According to DFT-HSE06, Hg on Ge's site in diamond-cubic Ge (space group Fd-3m) (in its lowest form at each charge) has a V_rel (q = -1, EF = VBM) of 10.9 Å3, a relaxation volume of the defect with charge -1, electron chemical potential at the CBM of 2.8 Å3, a dE_f/dε_∥ ((001) biaxial strain, tension positive, charge state -1, EF = E_VBM) of -64 meV/%, a strain derivative of the defect formation energy for uniaxial stress along [110] (tensile strain positive), charge state -1, EF at the VBM, minimum over defect orientations of -57 meV/% and a max ∂E_form/∂ε for [110] uniaxial stress, tension positive, maximum taken over orientations, charge state q = -1, εF = VBM of -6 meV/%.

According to RPBE on r²SCAN geometries, Pd incorporated on the Ti sublattice in Ti₂CN (space group I4₁/amd) (ordered phase of the alloy) (remark: not checked against measurements) has a heat of solution of palladium (references: bulk Pd and bulk Ti) of 5.80 eV.

According to PBEsol on r²SCAN geometries, Gaᵢ migration in NiSi₂ (space group Fm3̄m) (remark: not checked against measurements) has an activation energy for migration in three dimensions of 1.31 eV and a formation energy of the highest transition state for Ga migration, referenced to bulk Ga of 4.98 eV.

According to r²SCAN+rVV10//rev-vdW-DF2, SiH₂SiH₂ adsorbed at 13.4 Si nm⁻² precoverage on the Ni-terminated δ-Ni₂Si(100) surface (axes b<a<c) (A = 1.05 nm²) (remark: the same calculation in rev-vdW-DF2 missed its lab check on clean surfaces; the surface itself rearranges) has an E_form using SiH₄ gas and H₂ gas as references of -1.22 eV and a weakening of adsorption relative to the clean surface (positive if weaker) of 1.58 eV.

At the DFT-r2SCAN level, La migration by the vacancy mechanism in V2AlC (space group P63/mmc) (on Al's site, paired with a vacancy of Al) (remark: this method missed its lab check; may not be converged with the cell's size; diffusion in real samples may be far faster) shows an activation energy for diffusion including the vacancy formation energy relative to bulk aluminum of 2.95 eV.

At the r²SCAN molecular dynamics level, the recoil ejection of Mo from the surface of initially clean Mo(100) surface with N at a coverage of 5.1 × 10¹⁴ cm⁻² (0 K, 0.79 nm² cell, one trajectory: Mo kicked outward along the normal with 7.589 eV, 9 Mo-Mo and 2 Mo-N bonds to the surface, 0.44 Å below the topmost atom) shows a Mo rise (t = 188.15 fs) of 3.50 Å and a Mo rise (t = 261.13 fs) of 4.01 Å.

At the DFT-r2SCAN level, Cl incorporated on the C sublattice next to the O interstitial in 4H-SiC (4H polytype, charge 0, Cs symmetry, atom: the defect's O, with 3 Si as neighbours) shows an on-site force constant along the stiffest axis (all other atoms fixed) of 45.8 eV/Å², an on-site IFC (intermediate axis, other atoms fixed) of 17.3 eV/Å² and an on-site force constant along the softest direction (all other atoms fixed) of 8.91 eV/Å².

At the HSE06//r²SCAN+rVV10 level, the removal of one surface atom as NH3(g) on rearranged form of amorphous Si3N4 with F and NH, after adsorbing 5.2 HF per nm² (1.16 nm² cell) (remark: not checked against measurements; a rebuilt layer, which a real surface needn't reach; an upper bound; one patch of a glass that a learned potential made) shows an E_removal (easiest site found, any ligands from the surface) of 0.95 eV.

At the TASK level, a complex of one oxygen vacancy and 2 hydrogen atoms near the interface of Si₄O₅N₂ on Si(001) (d_int = 1.5 Å (in a-Si₄O₅N₂, from interface #1)) (remark: one site in one model; a metastable level in HSE06; the passivant doesn't stay bonded at the defect; its depth differs with its charge; the same calculation in HSE06 missed its lab check) shows a +2/+1 trap level above the silicon valence band edge of 0.02 eV.

At the r²SCAN ΔSCF level, a Zn atom (neighbours O at 1.94, 1.94, 1.99 and 2.12 Å; nearest metal Ga at 3.03 Å) in a-InGaZnO (In:Ga:Zn = 3:2:1) (melt-quench model no. 3, without defects) (remark: not checked against measurements; a learned potential made the glass) shows a Zn 2p core-level binding energy shift relative to the Zn average in the defect-free film of 0.19 eV.

At the rev-vdW-DF2 level, an ordered monolayer of the phosphonic acid C18H39O3P (R-PO(OH)2 → RPO3* + H2, R = octadecyl) on bare Rh(111) (3.22 molecules per nm², 1 per cell) (remark: this kind of calculation missed its lab check; such tilts were far too large) shows a tail-group tilt (from surface normal) of 57 deg.

At the r²SCAN+rVV10 level, a free-standing (101) film of 6 cation layers cut from anatase (I41/amd) TiO2 (2×1 cell, bare, doped with 2 Ga for Ti and 1 O vacancy per 39 Å² cell, dopants in the second cation layer) (remark: not checked against measurements; the k-mesh can miss a band edge) shows an ionization energy of the surface near the dopants of 7.64 eV, an energy from the valence band maximum to the vacuum level at the far face of 7.73 eV, an electron affinity (E_vac − EC), near-dopant face of 4.92 eV, a far-side electron affinity of 5.00 eV and a theoretical VBM–CBM gap (counting any surface states) of 2.7 eV.

At the DFT-r2SCAN level, an O atom (neighbours Ga at 1.78 Å (which has 4 O), Ga at 1.84 Å (4 O), In at 2.25 Å (6 O); 3.31 Å from the defect) at an O vacancy holding one H (charge -1; as H on metal; the missing O was bonded to 3 Ga; nearest metals Ga at 2.0 Å, Ga at 2.0 Å, Ga at 2.6 Å, In at 3.2 Å and Ga at 3.3 Å) in amorphous In-Ga oxide (In:Ga = 1:2) (remark: such values missed their lab check; a learned potential made the glass; metals trap two of the electrons, and in HSE06 such forms are almost never as stable as charge +1) shows an electric quadrupole coupling constant C_Q of the O-17 nucleus of -4.04 MHz and a ηQ of 0.82.

At the r²SCAN with semicore states level, an O atom (bonded to 1 In and 2 Ga at 1.85 to 2.19 Å) in amorphous In-Ga oxide (In:Ga = 3:1) (defect-free, quenched sample 6) (remark: such values missed their lab check; a learned potential made the glass) shows an electric quadrupole coupling constant C_Q of the O-17 nucleus of 6.44 MHz.

According to RPBE at r²SCAN's lattice, Si incorporated on the Y sublattice next to the O self-interstitial in cubic Y₂O₃ (charge +1, C1 symmetry, local vibrational mode: the 3rd highest of 5) (remark: its lab check passed, but had no case like this) has a harmonic frequency of 835 cm-1.

According to TASK on r²SCAN geometries, BAs (F-43m) with a substitutional silicon concentration of 1.1×10²¹ cm⁻³ (3.12% of the arsenic sublattice) (neutral dopants arranged periodically, fixed undoped r2SCAN cell, without spin-orbit interaction) (remark: not checked against measurements) has a penetration of the Fermi level into the valence band of 0.427 eV and a depth of the Fermi level below the CBM of 1.945 eV.

At the DFT-r2SCAN level, interstitial Cl in RuTi (space group Pm-3m) (most stable site, Cl next to 2 Ru and 4 Ti, Cl taken from HCl with release of H2) (remark: not checked against measurements) shows an E_sol (no ZPE) of 6.04 eV and a heat of solution with zero-point correction of 6.07 eV.

At the DD-PBE0 on HSE06 geometries level, Os incorporated on the Al sublattice in 2H-AlN (charge +2, spin 1/2, about Cs symmetry, nucleus: Os with 4 N at 1.87 to 2.01 Å, part of the defect and with the most spin) (remark: transition-metal guests' couplings missed their lab check; much of the isotropic part may be the PAW potential's error; the PAW potential made test molecules' isotropic parts too large; the orbital term is left out, and may be large; the isotropic part lacks core polarization) shows a ¹⁸⁹Os HFC constant a_iso of -263 MHz.

At the transition-state theory with Eckart tunneling on CCSD(T)//ωB97X-D3(BJ) level, the gas-phase protolysis Al(CH3)2Cl + CH3CH2OH → Al(CH3CH2O)(CH3)Cl + CH4 (remark: the same calculation in ωB97M-V missed its lab check on rates; overstated, as the saddle lies below the reactants) shows a common logarithm of the high-pressure limiting rate coefficient in cm³ molecule⁻¹ s⁻¹ at 100 °C of -12.5, a common logarithm of the high-pressure limiting rate coefficient in cm³ molecule⁻¹ s⁻¹ at 200 °C of -13.0, a common logarithm of the high-pressure limiting rate coefficient in cm³ molecule⁻¹ s⁻¹ at 300 °C of -13.3 and a common logarithm of the high-pressure limiting rate coefficient in cm³ molecule⁻¹ s⁻¹ at 400 °C of -13.5.

At the r²SCAN+rVV10 level, Ni on Mo's site beside a vacancy of S in free-standing monolayer 2H-MoS2 (remark: a lower bound, as the guest's own compounds aren't counted; not checked against measurements) shows a formation energy of the neutral defect under Mo-rich conditions, with μ_Ni referenced to fcc Ni of 4.18 eV and a formation energy of the neutral defect under S-rich conditions, with μ_Ni referenced to fcc Ni of 2.79 eV.

According to HSE06 on r²SCAN+rVV10 geometries, Pbca-phase Hf₀.₅Zr₀.₅O₂:La (La on 6.25% of cation sites) with compensating vacancies on 1.56% and further uncompensated vacancies on 3.12% of O sites (cell and ions relaxed to zero stress, single Hf₁₅Zr₁₅La₂O₆₁ SQS cell) (remark: not checked against measurements) has a relative energy (polar Pca2_1 phase = 0) of -2.3 meV per formula unit.

At the LAK with a full core hole on r²SCAN geometries level, an O atom (neighbours Ga at 1.82 Å (which has 4 O), In at 2.04 Å (5 O), In at 2.19 Å (6 O)) in amorphous oxide of In and Ga in the atomic ratio 2:1 (sample 4, generated by quenching, no defect introduced, smeared by 1 eV, energy axis anchored to the peak position measured for ZnO) (remark: such values missed their lab check; a learned potential made the glass) shows an oxygen K-edge XAS onset (0.25 Mb cross-section threshold) of 531.79 eV, an O K-edge absorption centroid position in the 528–548 eV window of 538.46 eV, a location of the 1st of 3 maxima in the O K-edge absorption cross-section of 533.6 eV, an E_peak (O K-edge XAS, 2nd of 3 peaks) of 537.6 eV and a photon energy at the 3rd of 3 O K-edge absorption maxima of 539.6 eV.

At the r²SCAN on r²SCAN+rVV10 geometries level, a free-standing (111) slab of polar orthorhombic (Pca21) Hf₀.₅Zr₀.₅O₂ with 5 cation layers (P along c, Hf/Zr alternating planes, ε_biax = -1.5%, +P face covered by 1 OH⁻ and −P face by 1 H⁺ per 44 Å² cell) (remark: not checked against measurements; the bare film is only metastable) shows an E(products) − E(reactants) per pair of charges put on the faces when the bare slab takes up H₂O of -2.405 eV.

According to RPBE//rev-vdW-DF2, dissociation of adsorbed Ru(acac)2(CO)₂ into Ru(acac)(CO)₂* and acac* on ruthenium(0001) bearing an Zn precoverage of 15.7 nm⁻² (1.59 nm² cell, acac: acetylacetonate) (remark: DFT didn't follow the whole path; the reactant is unbound in this method, so this means little) has an intrinsic activation energy of the surface step, from the adsorbed reactant of 1.92 eV.